Simulation summary

At the r²SCAN+D3(BJ) level, tetragonal SrCuSeF in P4/nmm shows an enthalpy of formation of -2.27 eV per atom.
At the SCAN level, In2AlAs2Sb in P-3m1 (remark: doubtful: it includes the strain energy of another functional's geometry) shows an enthalpy of formation of -0.10 eV per atom.
At the DFT-PBEsol level, trigonal Mo₃Ir₂NiSi₃ in P3m1 shows an enthalpy of formation of 0.00 eV per atom.
At the GAM level, Hf4InSn in Cmmm shows an enthalpy of formation of -0.22 eV per atom.
According to DFT-HSE06, orthorhombic Sc₄NbP₅ in Immm (remark: doubtful: it includes the strain energy of another functional's geometry) has an enthalpy of formation of -1.50 eV per atom.
At the SOGGA level, Hf2Nb2C3 in C2/m (remark: doubtful: it includes the strain energy of another functional's geometry) shows an enthalpy of formation of -0.83 eV per atom.
At the r²SCAN+D3(BJ) level, C7Cl5N in Pc shows an enthalpy of formation of 0.07 eV per atom.
According to AM05, hexagonal PtTe in P6₃/mmc has an enthalpy of formation of -0.21 eV per atom.
At the DFT-PBEsol level, orthorhombic Ag₃InSn₃Bi in Pmm2 shows an enthalpy of formation of 0.07 eV per atom.
At the WC level, hexagonal HgMoF₆ in P6₃/mmc (remark: doubtful: it includes the strain energy of another functional's geometry) shows an enthalpy of formation of -2.13 eV per atom.
According to DFT-r2SCAN, Fe8Pd3Pt2Ni3 in Amm2 (remark: doubtful: it includes the strain energy of another functional's geometry) has an enthalpy of formation of -0.14 eV per atom.
According to DFT-HSE06, monoclinic Mg₃SnGe₅P₆ in Cm (remark: doubtful: it includes the strain energy of another functional's geometry) has an enthalpy of formation of -0.16 eV per atom.
According to WC, monoclinic MgZnHg₄Te₆ in Cm (remark: doubtful: it includes the strain energy of another functional's geometry) has an enthalpy of formation of -0.26 eV per atom.
According to DFT (LDA), orthorhombic Hf₄C₃Se in Cmmm (remark: doubtful: it includes the strain energy of another functional's geometry) has an enthalpy of formation of -0.93 eV per atom.
At the DFT-HSE06 level, monoclinic Y₃CoTe in P2₁/m shows an enthalpy of formation of -0.60 eV per atom.
At the r²SCAN-L level, monoclinic Ti₆TaAl₅ in P2/m (remark: doubtful: it includes the strain energy of another functional's geometry) shows an enthalpy of formation of -0.35 eV per atom.